Calculated properties

At the r²SCAN level, an oxygen interstitial defect paired with an oxygen interstitial defect in 4H-silicon carbide [P6$_3$mc, No. 186] (4H polytype, charge -2, Cs symmetry, atom: the defect's O nearest to Si, with 4 Si as neighbours) shows an Einstein wavenumber ν̃_E in the stiffest direction with the remaining atoms held fixed of 722 cm⁻¹, a second-highest vibrational wavenumber from the single-atom partial Hessian (all other atoms frozen) of 572 cm⁻¹ and an Einstein wavenumber along the softest principal axis (all other atoms fixed) of 507 cm⁻¹. According to r²SCAN, F on O's site next to a vacancy of O in alpha-quartz SiO2 [P3221] (charge 0, C1 symmetry, atom: the defect's F, with 1 Si as neighbours) has an Einstein wavenumber ν̃_E in the stiffest direction with the remaining atoms held fixed of 704 cm⁻¹, a second-highest vibrational wavenumber from the single-atom partial Hessian (all other atoms frozen) of 235 cm⁻¹ and an Einstein wavenumber along the softest principal axis (all other atoms fixed) of 219 cm⁻¹.